Simulation summary

Q: What does r2SCAN on r2SCAN+rVV10 geometries give for a surface O atom (bonded to Si, and to Si of the adsorbate; 0.3 Å below the adsorbate-free surface's top heavy atom) beside the adsorbed product of the step O-SiMe3* + O3 → O-SiMe2(CH2-OOOH)* (earlier: SiMe3(NMe2) binds at O-H and loses NMe2 as HNMe2) on SiO₂(101) (α-cristobalite, single SiOH: 4.9 nm⁻²) (adsorbate coverage of 0.61 per nm²) (remark: the product may have lower forms)?
A: The ground-state Bader charge of O is -1.64 e and the QTAIM charge of O in the presence of the core hole, including the hole's charge is -0.92 e.

Task: estimate the r2SCAN on r2SCAN+rVV10 geometries result for a surface O atom (bonded to 2 Hf, and to Si of the adsorbate; 0.1 Å above the adsorbate-free surface's top heavy atom) beside reacted SiCl4 (split into Cl3Si (on Hf and O) and Cl (on Hf)) on HfO₂(1̄11) (monoclinic, clean surface) (adsorbate coverage of 0.76 per nm²) (remark: other products may be lower).
Answer: ground-state Bader charge of O -1.51 e and QTAIM charge of O in the presence of the core hole, including the hole's charge -0.88 e